Simulation summary

crystal; space group; functional; remark; net magnetization [μ_B/atom]
NaSnN; P63mc; r2SCAN+rVV10; -; 0.0
Rh5B2; C2/c; r²SCAN; -; 0.0
foordite tin niobate; -; r²SCAN; -; 0.0
Ba3CaNb2O9; P-3m1; r2SCANh; -; 0.0
Fe2Co3Ga; P-3m1; GGA-PBEsol; -; 1.6
PtPdTe3; R-3m; rev-vdW-DF2; -; 0.0
BiRhBa; C2/m; GGA-PBEsol; -; 0.0
InSiS3; R-3; r2SCAN+rVV10; -; 0.0
NdSc(PO4)2; I-4m2; HSE; 4f moments left out; 0.0
MnZnTeO6; P42nm; r2SCAN+U; -; 0.3
Co3(C2O4)(SeO3)2; C2/m; r2SCAN+rVV10; -; 0.0
MgBi4Te7; P-3m1; HSEsol; -; 0.0